Calculated properties

With DFT (r2SCAN), we obtain for BaSr3Ag4Sb4 (barium strontium silver antimonide) (C2/m) a mean distance from the Ag site to its 3 nearest neighbours of 2.773 Å.